1. beta-Ga2O3 (C2/m), Ge_Ga–Zn_Ga, charge 0, on the Ga site with 4 O at 1.84 to 1.87 Å, atom: O with 1 Ge at 1.74 Å, 1 Ga at 1.94 Å and 1 Zn at 1.97 Å, 1.7 Å from the defect: HSE06 ΔSCF on r2SCAN geometries (remark: such values missed their lab check) O 1s XPS chemical shift vs. the equivalent site in the defect-free crystal 0.16 eV, O 1s XPS chemical shift vs. the mean of all oxygen sites in the defect-free crystal 0.29 eV
2. unsupported (101) nanosheet comprising 5 cationic layers of t-HfO2 (P42/nmc), 3 adsorbed HCl per face per 45 Å² surface unit cell, indices based on a 3.6 × 3.6 × 5.2 Å unit cell: PBEsol on r2SCAN+rVV10 geometries (remark: not checked against measurements; the bare film is only metastable; it may have no barrier to the lower form; only metastable) mean HCl uptake energy per molecule, relative to the adsorbate-free film (negative if downhill) -1.193 eV
3. formation of 2 N* from surface-bound N2 on the (211) facet of Ir with NH already adsorbed at an areal density of 9.1 nm⁻², surface cell area 1.09 nm²: r2SCAN+rVV10//rev-vdW-DF2 (remark: the same calculation in rev-vdW-DF2 missed its lab check on clean surfaces' barriers; the layer rearranges into a higher form than its reference, and a lower one may exist; the barrier may be too high, as the path starts above the reactants' lowest state) E_a from the adsorbed reactant 2.49 eV
4. V2AlC (P6_3/mmc), vacancy-mediated indium diffusion, substituting for Al, as a complex with a vacant Al site: r²SCAN transition-state indium magnetic moment 0 μB, saddle-point relaxation volume 6.5 Å3, shortest In-V interatomic distance at the saddle point 2.71 angstrom, shortest In-Al interatomic distance at the saddle point 2.85 angstrom
5. clean 4H-SiC(11-20) surface, Hf atom (bonded to 4 Cl, and to C of the surface) of intact adsorbed HfCl4, coverage = 0.93/nm2: HSE06 ΔSCF on r2SCAN+rVV10 geometries (remark: its lab check passed, but had no case like this; its calibration, in a metal, may not carry over; less sure, as electrons probably drifted into a level that the hole pulls down; less sure for a transition metal in a compound) Hf 4f7/2 BE (vs. E_vac of the adsorbate-free surface, one-point calibration to experiment) 22.64 eV
6. wurtzite ZnO, Ga_Zn–N_O, lowest formation energy configuration for each q: r²SCAN (remark: not checked against measurements) algebraically smallest eigenvalue of P_ij, the elastic dipole tensor, in the 0 charge state (positive if the crystal expands) -0.3 eV, median of the three elastic dipole tensor eigenvalues for the defect with charge 0 (positive when the crystal tends to expand) -0.3 eV, highest principal component of the elastic dipole tensor, P_max (charge state 0, positive for expansion of the host) -0.1 eV
7. pristine p(2×2)-reconstructed Ge(100) with buckled dimers, C atom (bonded to H and 2 C, and to Ge of the surface) of intact adsorbed Pt(MeCp)Me3, coverage = 0.78/nm2: PBEsol ΔSCF on r2SCAN+rVV10 geometries (remark: its lab check passed, but had no case like this; partly dissociated, with a bond stretched by over 18%; at best metastable, as a reacted form is lower) C 1s BE (vs. E_vac of the adsorbate-free surface, one-point calibration to experiment) 289.25 eV
8. amorphous indium-gallium oxide (1:5 In:Ga), O atom (bonded to 1 In and 2 Ga at 1.86 to 2.17 Å), undefected host, quenched structure no. 8: r²SCAN (remark: such values missed their lab check; a learned potential made the glass) ¹⁷O quadrupolar coupling constant C_Q 4.40 MHz, EFG asymmetry parameter η 0.62
9. AlP (F-43m) with a substitutional tellurium concentration of 1.5×10²¹ cm⁻³ (6.25% of the phosphorus sublattice), ordered neutral dopants, r2SCAN lattice parameters of the pristine host, site symmetry -43m: r²SCAN (remark: not checked against measurements) mean radius R_1 of the first coordination shell of Te 2.657 angstrom, Te displacement from the substitutional site 0.00 angstrom, average nearest-neighbor distance of the replaced atom in the undoped crystal 2.372 angstrom
10. reaction HI* → H* + I* on Si-terminated MnP-type RhSi(011) (axes b < a < c) precovered with 8.8 I per nm², surface cell area 1.58 nm²: harmonic transition-state theory on r2SCAN+rVV10//rev-vdW-DF2 (remark: the same calculation in rev-vdW-DF2 missed its lab check on clean surfaces' barriers; the barrier may be too high, as the path starts above the reactants' lowest state; the barrier may be too low, as DFT didn't follow the whole path) log10 of the forward rate constant in s⁻¹ at 200 °C -1.0, log10 of the forward rate constant in s⁻¹ at 300 °C 1.2, log10 of the forward rate constant in s⁻¹ at 400 °C 2.8, log10 of the reactive sticking coefficient at 300 °C, neglecting site blocking by the layer -10.6
11. HfO2/SiO2 on Si0.5Ge0.5(001) pseudomorphically strained to Si, O atom (bonded to 2 Si at 1.60 Å with an angle of 158°; 4.2 Å from the defect's centre; 3.0 Å into the amorphous SiO2 from the SiO2/HfO2 interface nearest the channel's upper face) at a Si dangling bond (backed by two Si and one Ge) with added F (charge 0; 0.2 Å into the amorphous SiO2 from the Si0.5Ge0.5/SiO2 interface at the channel's upper face) in a stack: r2SCAN ΔSCF on HSE06 geometries (remark: atoms' shifts narrowly missed their lab check; one small model of the interface; the alloy is an ordered stand-in) ΔBE (O 1s, same atom, with defect minus without) -0.04 eV
12. Cl on O's site in amorphous In-Ga oxide (In:Ga = 2:1), mean over sites: r²SCAN (remark: a learned potential made the glass; not checked against measurements; only 4 of 8 sites gave a value; the sites that gave a value needn't be typical; some of the neutral vacancies are shallow in r2SCAN, and may ionise in a larger cell) Fermi level, counted upwards from the conduction band minimum, at which the ion takes two electrons and parts into a neutral O vacancy and a distant ion (charge +1) 0.91 eV
13. gaseous ZnF(OH), name: fluoro(hydroxo)zinc: G0W0@ωB97X-D3(BJ)//ωB97X-D3(BJ) electron binding energy of occupied level 1, numbered downward from the highest with degenerate levels taken together 11.8 eV
14. octafluorocyclobutane adsorbed on hydroxylated bixbyite Y2O3(111), with 3.1 bridging OH per nm², coverage 0.52 per nm², intact: r2SCAN+rVV10 net charge of the adsorbed species by Bader partitioning -0.07 e, vacuum level shift upon adsorption -0.01 eV
15. gas-phase dissociative ionization e⁻ + SePhCl → SePh⁺ + Cl + 2 e⁻: B2GP-PLYP-D3(BJ)//ωB97X-D3(BJ) (remark: not checked against measurements) 0 K thermochemical limit for the reaction 10.67 eV
16. F-doped MgZnO2 (Pmc2₁) with 1.56% of the O sites replaced by F (6.6×10²⁰ cm⁻³), ordered alloy, periodic array of neutral dopants, site beside 2 Mg and 2 Zn, at the undoped r2SCAN lattice, site symmetry m, no spin-orbit coupling: LAK on r2SCAN geometries (remark: not checked against measurements; another form is close in energy, and other methods may prefer it) E_F − E_C (rigid-band approximation, undoped host at the same electron concentration) 0.740 eV, DOS at the Fermi level in the rigid-band approximation (undoped host, same electron density) 1.6e+21 per eV per cm³